- MoTa3Lu12O28 (P1): r²SCAN (remark: the magnetic order is undecided) magnetic moment per atom 0.02 μB/atom